Q: What does DFT (r2SCAN) give for an O atom (bonded to 1 In, 2 Ga and 1 Zn; 2.88 Å from the defect) at an O vacancy holding two H (charge +2; as one H on metal and a hydroxyl; the missing O was bonded to 3 In and 1 Zn; nearest metals In at 2.1 Å, In at 2.1 Å, In at 2.6 Å, Zn at 2.7 Å and Ga at 3.2 Å) in InGaZnO4 (amorphous, quench rate = 3 K/ps) (remark: such values missed their lab check; a learned potential made the glass)?
A: The quadrupole coupling C_Q of ¹⁷O is -2.01 MHz and the field-gradient asymmetry η is 0.31.